DFT results

[DFT-r2SCAN] PdRb₂ in Fm3̄m, (111) facet: surface energy = 0.14 J/m²